First-principles data

| Formula | Case | Functional | Remark | out-of-plane IR intensity per cell [km/mol] |
|---|---|---|---|---|
| α-cristobalite SiO2(101) surface with 4.9 single silanol groups per nm² | band of the Si-O stretch of OH bonded to Si (the lower in wavenumber of 2 such; 2 modes per cell) at the reacting site after the step O-H* + Mo(NMe2)4 → O-Mo(NMe2)3* + HNMe2, in-plane cell area of 1.6 nm² | rev-vdW-DF2 | not checked against measurements; the product may have lower forms | 48 |